ZrSiO4 (I41/amd), P on Si's site next to Y on Zr's site, charge +1, spin 1/2, about Cs symmetry, nucleus: Zr with 8 O at 2.06 to 2.28 Å, 2.28 Å from the atom with the most spin; PBEsol on HSE06 geometries (remark: the isotropic part is numerically unsure by about 3 MHz; the isotropic part lacks core polarization); isotropic component of the ⁹¹Zr hyperfine tensor: 3.55 MHz
monoclinic ZrO2 (P21/c), La on Zr's site next to Nb on Zr's site, charge +1, spin 1/2, about C1 symmetry, nucleus: Zr with 7 O at 2.03 to 2.26 Å, 2.26 Å from the atom with the most spin; HSE (remark: a lower, rearranged state exists; the isotropic part is numerically unsure by about 3 MHz; the isotropic part lacks core polarization); isotropic component of the ⁹¹Zr hyperfine tensor: 4.75 MHz
ordered Hf₀.₅Zr₀.₅O₂ (#7), Sr on the Hf site adjacent to Sr on the Hf site, polar orthorhombic phase, Hf and Zr in alternate (001) planes, charge -1, spin 1/2, about C1 symmetry, nucleus: Zr with 7 O at 2.02 to 2.29 Å, 3.99 Å from the atom with the most spin; DD-PBE0 on HSE06 geometries (remark: this charge is never the stable one; the isotropic part is numerically unsure by about 3 MHz; the isotropic part lacks core polarization); isotropic component of the ⁹¹Zr hyperfine tensor: -19.5 MHz
wurtzite aluminum nitride, Zr on the Al site adjacent to S on the N site, charge +1, spin 1/2, about Cs symmetry, nucleus: Zr with 4 N at 2.04 to 2.42 Å and 1 S at 2.44 Å, part of the defect and with the most spin; r2SCAN on HSE06 geometries (remark: hardly checked against measurements for such a metal; much of the isotropic part may be the PAW potential's error; the isotropic part is numerically unsure by about 3 MHz; the orbital term is left out, and may be large; the isotropic part lacks core polarization; in a test radical the isotropic part was over 25% off the all-electron value); isotropic component of the ⁹¹Zr hyperfine tensor: 67.5 MHz
monoclinic hafnia, N interstitial defect adjacent to Zr on the Hf site, charge 0, spin 1/2, about C1 symmetry, nucleus: Zr with 7 O at 2.05 to 2.32 Å and 1 N at 2.73 Å, part of the defect, 2.73 Å from the atom with the most spin; PBEsol on HSE06 geometries (remark: this charge is never the stable one; the isotropic part is numerically unsure by about 3 MHz; the isotropic part lacks core polarization); isotropic component of the ⁹¹Zr hyperfine tensor: 2.96 MHz